non-crystalline HfO2 with 6.7 surface OH groups per square nanometer, reaction O-[C3H9Si]* + Hf(OtBu)4 → O-Hf(OtBu)3* + [C3H9Si]OtBu (Hf(OtBu)4 = tetrakis(tert-butoxo)hafnium) at a full inhibitor layer of (dimethylamino)trimethylsilane (bound by SiMe3(NMe2) + H* → SiC3H9* + C2H7N; 2.5 per nm²), supercell area 1.19 nm², p_gas = 10 Pa by transition-state theory on HSE06-D3(BJ)//r2SCAN+rVV10 (remark: not checked against measurements; crowded by its periodic images; one patch of a glass that a learned potential made; with estimated vibrations) → log10[k(250 °C)/s⁻¹] for the adsorbed precursor state reacting -11.0
(101)-oriented α-cristobalite SiO2 capped with 4.9 OCH3 per nm² of surface, reaction RuO4 → RuO4* (with its Ru=O added across a bond of the surface's Si, which opens), supercell area 1.63 nm², p_gas = 10 Pa by transition-state theory on optB88-vdW//r2SCAN+rVV10 (remark: r2SCAN+rVV10 missed its lab check on sticking probabilities; with estimated vibrations) → log10[k(250 °C)/s⁻¹] for the adsorbed precursor state reacting -7.0